Simulation summary

When CuInSi2As4 (I-4) is calculated with r2SCAN, the least direct gap in r2SCAN, from whose bands the model starts is 0.91 eV.

When CaCuTeI (P-3m1) is calculated with r2SCAN, the least direct gap in r2SCAN, from whose bands the model starts is 1.94 eV.